Q: What does r2SCAN with half a core hole give for an O atom (of a hydroxyl; neighbours Zn at 1.91 Å (which has 4 O), Ga at 2.13 Å (5 O), In at 2.31 Å (6 O); H at 0.979 Å; 0.98 Å from the defect) at interstitial H (charge +1; as a hydroxyl; nearest metals Zn at 2.2 Å, In at 2.5 Å, In at 2.6 Å, Ga at 2.6 Å and In at 2.7 Å) in amorphous InGaZnO4 (1 eV broadening, energy scale calibrated to ZnO's measured peak) (remark: such values missed their lab check; a learned potential made the glass)?
A: The onset energy of the oxygen K-edge NEXAFS spectrum at the 0.25 Mb level is 533.97 eV, the centroid energy of the O K-edge absorption spectrum between 528 and 548 eV is 540.06 eV and the oxygen K-shell absorption peak energy E$_p$ (only peak) is 537.7 eV.